DFT results

DFT-PBEsol gives Be-substituted rutile TiO2 (16-f.u. supercell, 1 Be_Ti, 1 oxygen vacancy) (lowest arrangement found, stress-free, space group P1, the ideal rutile cell's axes a ≤ b) (remark: not checked against measurements; the rutile cell is partly reconstructed; the rutile cell can't hold a distortion that may lower it; undoped rutile TiO2 comes out much too soft; includes local shifts around the defects) an average polar shift of Ti in the a direction of 0.004 angstrom, a mean polar displacement Δ_Ti along b of 0.010 angstrom and an average polar displacement of Ti along c of 0.052 angstrom. DFT-PBEsol predicts that the 8-formula-unit perovskite CaTiO3 cell containing 1 Sc and 1 Nb in place of Ti atoms (lowest arrangement found, stress-free, space group P1, pseudocubic axes a ≤ b ≤ c) (remark: not checked against measurements; includes local shifts around the defects) has an average polar shift of Ti in the a direction of 0.015 angstrom, a mean polar displacement Δ_Ti along b of 0.003 angstrom and an average polar displacement of Ti along c of 0.062 angstrom. r2SCAN+rVV10 gives rutile TiO2 with 2 Ti replaced by Mg and 2 oxygen vacancies in a supercell of 8 formula units (lowest arrangement found, stress-free, space group P1, the ideal rutile cell's axes a ≤ b) (remark: not checked against measurements; the rutile cell is probably only metastable; undoped rutile TiO2 comes out much too soft; includes local shifts around the defects) an average polar shift of Ti in the a direction of 0.120 angstrom, a mean polar displacement Δ_Ti along b of 0.028 angstrom, an average polar displacement of Ti along c of 0.060 angstrom and a P_ionic from formal oxidation states of 15.5 μC cm⁻². DFT (LDA) gives Ga-substituted rutile TiO2 (8-f.u. supercell, 2 Ga_Ti, 1 oxygen vacancy) (lowest arrangement found, (101) film clamped to the lattice of MoO2, space group P1, the ideal rutile cell's axes) (remark: not checked against measurements; for one orientation of the dopants; undoped rutile TiO2 comes out much too soft; includes local shifts around the defects) an average polar shift of Ti in the a direction of 0.077 angstrom, a mean polar displacement Δ_Ti along b of 0.042 angstrom, an average polar displacement of Ti along c of 0.086 angstrom and a P_ionic from formal oxidation states of 13.8 μC cm⁻². DFT (LDA) gives perovskite CaTiO3:La,Al (1 La_Ca + 1 Al_Ti per 8 f.u.) (one quasi-random cell, stress-free, space group P1, pseudocubic axes a ≤ b ≤ c) (remark: not checked against measurements; includes local shifts around the defects) an average polar shift of Ti in the a direction of 0.003 angstrom, a mean polar displacement Δ_Ti along b of 0.003 angstrom, an average polar displacement of Ti along c of 0.006 angstrom and a P_ionic from formal oxidation states of 0.9 μC cm⁻². r2SCAN+rVV10 gives perovskite-phase SrTiO3 with Ba occupying 1 of the Sr sites in 4 formula units ((110) film at 0% biaxial strain, space group Pm, pseudocubic axes a ≤ b) (remark: not checked against measurements; for one orientation of the dopants; omits the quantum motion that keeps real SrTiO3 non-polar; includes local shifts around the defects) an average polar shift of Ti in the a direction of 0.059 angstrom, a mean polar displacement Δ_Ti along b of 0.059 angstrom and an average polar displacement of Ti along c of 0.055 angstrom. DFT (LDA) gives rutile TiO2 with 2 Ga for Ti and 1 O vacancy in 8 formula units (lowest arrangement found, (110) film at 0% biaxial strain, space group Cm, the ideal rutile cell's axes a ≤ b) (remark: not checked against measurements; functionals disagree on whether it's polar; for one orientation of the dopants; undoped rutile TiO2 comes out much too soft; includes local shifts around the defects) an average polar shift of Ti in the a direction of 0.058 angstrom, a mean polar displacement Δ_Ti along b of 0.058 angstrom, an average polar displacement of Ti along c of 0.071 angstrom and a P_ionic from formal oxidation states of 12.1 μC cm⁻². DFT-PBEsol predicts that (Sc + Mo)-doped rutile TiO2 (8-f.u. cell, Ti sites substituted with 2 Sc and 1 Mo) (lowest arrangement found, stress-free, space group Imm2, the ideal rutile cell's axes a ≤ b) (remark: not checked against measurements; undoped rutile TiO2 comes out much too soft; includes local shifts around the defects) has an average polar shift of Ti in the a direction of 0.043 angstrom, a mean polar displacement Δ_Ti along b of 0.043 angstrom and an average polar displacement of Ti along c of 0.000 angstrom. DFT (LDA) predicts that anatase TiO2 with 4 Ta for Ti and 1 Ti vacancy in 12 formula units (lowest arrangement found, stress-free, space group P1, the ideal anatase cell's axes a ≤ b) (remark: not checked against measurements; includes local shifts around the defects) has an average polar shift of Ti in the a direction of 0.016 angstrom, a mean polar displacement Δ_Ti along b of 0.006 angstrom, an average polar displacement of Ti along c of 0.034 angstrom and a P_ionic from formal oxidation states of 0.9 μC cm⁻². r2SCAN+rVV10 gives (Al + F)-doped rutile TiO2 (8-f.u. cell, 2 Ti replaced with Al, 2 O replaced with F) (lowest arrangement found, stress-free, space group Cm, the ideal rutile cell's axes a ≤ b) (remark: not checked against measurements; undoped rutile TiO2 comes out much too soft; includes local shifts around the defects) an average polar shift of Ti in the a direction of 0.006 angstrom, a mean polar displacement Δ_Ti along b of 0.006 angstrom, an average polar displacement of Ti along c of 0.040 angstrom and a P_ionic from formal oxidation states of 5.4 μC cm⁻². DFT (LDA) gives Al-substituted rutile TiO2 (8-f.u. supercell, 2 Al_Ti, 1 oxygen vacancy) (lowest arrangement found, (110) film strained 50% of the way to the lattice of SnO2, space group Cm, the ideal rutile cell's axes a ≤ b) (remark: not checked against measurements; functionals disagree on whether it's polar; undoped rutile TiO2 comes out much too soft; includes local shifts around the defects) an average polar shift of Ti in the a direction of 0.007 angstrom, a mean polar displacement Δ_Ti along b of 0.007 angstrom and an average polar displacement of Ti along c of 0.158 angstrom. DFT (LDA) predicts that calcium-doped TiO2 anatase with interstitial hydrogen (1 Ca in place of Ti and 2 H_int in 16 formula units) (lowest arrangement found, stress-free, space group C2, the ideal anatase cell's axes a ≤ b) (remark: not checked against measurements; includes local shifts around the defects) has an average polar shift of Ti in the a direction of 0.005 angstrom, a mean polar displacement Δ_Ti along b of 0.005 angstrom, an average polar displacement of Ti along c of 0.000 angstrom and a P_ionic from formal oxidation states of 0.9 μC cm⁻².